- unimolecular gas-phase decomposition of Rh(SiH₃)(CO)₃ to Rh(CO)₃ + SiH₃: ωB97M-V//ωB97X-D3(BJ) (remark: not checked against measurements) dissociation energy at 0 K 2.91 eV